First-principles data

Compound; Symmetry; Case; Method; Remark; Result; measured
Pt5CoGeSi5; Pm; -; AM05; -; D(E) averaged from about 0.4 eV below to about 0.4 eV above EF 0.175 states/eV per atom; -
GeSnSi2O8; P3; -; r2SCAN; doubtful: it includes the strain energy of another functional's geometry; formation energy per atom -2.3 eV/atom; -
gamma-Mg2SiO4; -; shear strain of +5.4% between the [001] and [110] directions; PBE+D3(BJ); -; calculated band-gap energy 4.5 eV; unstrained Mg2SiO4 (forsterite, Pnma): band gap 8.8 eV
MgAg6 intermetallic; I4/mmm; -1% uniaxial strain parallel to [100]; vdW-DF-cx; -; "D(E) averaged from about 0.2 eV below to about 0.2 eV above EF 0.279 states/eV per atom; energy relative to the unstrained structure 0.195 meV/atom; axial stress under uniaxial loading (tensile positive) -0.470 GPa"; -
SnGeSi3; R3m; (0001) plane strained biaxially by +2%; GFN1-xTB (tight binding); -; volume 25 A^3/atom; -
θ-Al2O3; C2/m; ε = +2% along [001], all other strain components zero; rigid-ion Morse (force field); -; "energy relative to the unstrained structure 4.388 meV/atom; axial stress under uniaxial loading (tensile positive) 7.872 GPa"; -
HfSnSSe3; P3m1; -; PET-OMAD-S+D3(BJ) (machine-learned potential); -; "isotropic shear modulus μ (Hill approximation) 25.68 GPa; Young's modulus E in the Hill approximation 64.17 GPa; second-order elastic constant C11 117.4 GPa; second-order elastic constant C12 30.19 GPa; second-order elastic constant C13 19.34 GPa; second-order elastic constant C33 48.94 GPa"; -
cobalt nickel silicide (Co3Ni2Si10); C2/m; -2% uniaxial strain parallel to [001]; LDA; -; D(E) averaged from about 0.4 eV below to about 0.4 eV above EF 0.211 states/eV per atom; -
tungsten titanium silicide (WTi3Si4); Pm; -1% uniaxial strain parallel to [100]; PBEsol; -; calculated band-gap energy 0.0 eV; -
BiI3; -; sheet; PBE; -; "a 7.828 Å; mean NN distance 3.120 Å; thickness d from the bottommost to the topmost atom 3.647 Å"; -
W2CrO9; P4/mmm; -; r2SCAN; -; "volumetric mass density 5.855 g/cm³; mean NN distance 1.872 Å; a 3.773 Å; unit-cell parameter c 11.23 Å; ⟨dNN⟩ (Cr site, 6-fold coordination) 1.866 Å"; -
chromium oxide (Cr2O3); R-3c; (11-20) plane strained biaxially by +0.5%; PBEsol; doubtful: the result may have an error that comes from the set-up or the analysis; average electron effective mass 1.65 m_e; -